First-principles data

| formula | space group | system | functional | remark | workfunction [eV] |
|---|---|---|---|---|---|
| Ag2 Pd1 | Pnma | (100) surface plane, 11.5 Å film | DFT (PBEsol) | - | 4.58 |
| Mo4 Ti1 | R-3m | (10-11) surface plane, 11.0 Å film | MGGAC | - | 3.57 |
| Nb4GeSe8 | F-43m | (001) surface, 15.6 Å film | DFT (r2SCAN) | - | 4.73 |
| Mo3 Ta4 W2 | P-3m1 | (10-10) surface plane, 15.6 Å film | DFT (PBEsol) | - | 4.10 |
| Nb2Mo3 | R-3m | (10-11) surface, 11.2 Å film | DFT-LDA | - | 3.70 |
| MgHfN2 | R-3m | (10-10) surface, 4.6 Å film | DFT (PBEsol) | - | 3.56 |
| Co2PtNiCu4 | P3m1 | (11-20) surface, 6.4 Å film | r2SCAN+rVV10 | - | 4.69 |
| Ba1 Bi2 Mn2 | I4/mmm | (101) surface plane, 8.6 Å film | HSEsol | not the ground state | 4.08 |
| Cu1 Hf1 Pt2 | I4/mmm | (100) surface plane, 5.9 Å film | hybrid DFT (HSE06) | - | 4.54 |
| Co1 Mo1 Ni2 Si5 | Imm2 | (010) surface plane, 3.8 Å film | r2SCAN+rVV10 | - | 4.80 |
| Cu1 Pt5 W4 | P4/mmm | (110) surface plane, 7.7 Å film | hybrid DFT (HSE06) | - | 4.80 |
| La1 Ni2 Sc1 Si2 | - | (11-20)-oriented slab, about 8 Å thick (on the ordered crystal's own axes), with Lu for the outermost La | mBEEF | - | 4.25 |
| CuZnBi | Cmcm | sheet, 1 layer | vdW-DF2 | doubtful | 4.35 |
| RhPt4 | R-3m | (10-11) surface, 9.5 Å film | AM05 | - | 5.44 |
| VRu3 | - | (111) film, about 9 Å thick, with Zn for the outermost Ru | MS-B86bl | - | 4.68 |
| F6 Pd1 Rb1 | - | (11-20)-oriented slab, about 8 Å thick (on the ordered crystal's own axes) | DFT (PBEsol) | - | 8.68 |
| Ge1 Se1 Te1 | C2/m | atomically thin sheet, 2 layers | DFT-LDA | - | 4.90 |
| YbNi2Ge2 | I4/mmm | (100) surface, 6.0 Å film | DFT (PBEsol) | - | 4.03 |
| Au2 La3 Si4 | C2/m | (110) surface plane, 7.9 Å film | DFT (r2SCAN) | - | 3.18 |
| Ir1 S4 Sn1 | C2/m | atomically thin sheet, 4 layers | HSE06+D3(BJ) | - | 6.76 |
| Ti8ZnSb2 | C2/m | (001) surface, 12.7 Å film | DFT-LDA | - | 3.83 |
| Ge3 Y2 Zn6 | P-62m | (10-10) surface plane, 19.4 Å film | vdW-DF-cx | - | 3.51 |
| Pt1 Y3 | Pnma | (001) surface plane, 12.9 Å film | DFT (r2SCAN) | - | 3.38 |
| Pd2 Pt8 Rh1 | C2/m | (100) surface plane, 6.8 Å film | DFT (r2SCAN) | - | 5.01 |
| Ge1 Hf6 Sn2 | - | (10-10)-oriented slab, about 13 Å thick (on the ordered crystal's own axes), with In for the outermost Sn | DFT (PBEsol) | - | 4.06 |
| Ca1 Cd2 Cu9 | - | (100)-oriented slab, about 8 Å thick | hybrid DFT (HSE06) | - | 4.26 |
| Co1 Ir3 | R-3m | (11-20) surface plane, 8.0 Å film | hybrid DFT (HSE06) | doubtful | 4.49 |
| Au1 Nb1 Pt1 | Cmcm | (001) surface plane, 6.9 Å film | DFT (r2SCAN) | - | 4.91 |
| Ge3 Pt6 Si1 | Amm2 | (010) surface plane, 7.0 Å film | DFT (r2SCAN) | - | 4.93 |
| Bi1 S1 Sc2 | R-3m | (11-20) surface plane, 5.7 Å film | HLE17 | - | 4.47 |
| Cu2 Ga1 Ni1 Sc4 | R-3m | (11-20) surface plane, 11.4 Å film | hybrid DFT (HSE06) | - | 3.60 |
| In1 S4 Se4 Ta4 | F-43m | (001) surface plane, 10.4 Å film | DFT (r2SCAN) | - | 4.69 |